Calculated properties

harmonic transition-state theory on optB88-vdW//rev-vdW-DF2 gives *CH<sub>3</sub>NCH<sub>2</sub> → *CH<sub>3</sub>NCH + *H over Mo(111) (remark: the same calculation in rev-vdW-DF2 missed its lab check on barriers) a log10 k<sub>fwd</sub> (s⁻¹) at 200 °C of 8.7, a log10 k<sub>fwd</sub> (s⁻¹) at 300 °C of 9.5, a log10 k<sub>fwd</sub> (s⁻¹) at 400 °C of 10.1, a log10 of the reverse reaction rate per site in s⁻¹ at unit coverages and 300 °C of 7.2 and a log₁₀ of the surface reaction probability per collision from the gas phase at 300 °C of 0.0.
harmonic transition-state theory on RPBE//rev-vdW-DF2 gives acac* + HCOOH* → Hacac* + HCOO* on Ru(10-15) (Hacac: acetylacetone (enol), acac: acetylacetonate) (remark: the barrier may be too low, as DFT didn't follow the whole path) a 200 °C forward rate constant per site at unit coverages, log10(k/s⁻¹) of 6.9, a 300 °C forward rate constant per site at unit coverages, log10(k/s⁻¹) of 7.8, a 400 °C forward rate constant per site at unit coverages, log10(k/s⁻¹) of 8.5 and a log10 of the reverse reaction rate per site in s⁻¹ at unit coverages and 300 °C of 2.1.